Calculated properties

| formula | case | method | remark | theoretical undoped host band gap [eV] |
|---|---|---|---|---|
| V-doped InGaZnO$_4$ (R3m, 11.1% of In sites substituted, 1.4×10²¹ cm⁻³) | crystal with separate Ga and Zn layers, neutral dopants in a periodic supercell, undoped r2SCAN lattice parameters, C$_s$ site symmetry, without SOC | HSE06 on r2SCAN geometries | not checked against measurements | 2.995 |